Calculated properties

compound  symmetry  case  theory  lowest optical phonon at the zone centre (negative if imaginary) [cm⁻¹]
MgPb2SnS4  P2/m  +1.2% uniaxial strain along [100]  PET-OMat-S (machine-learned potential)  32.34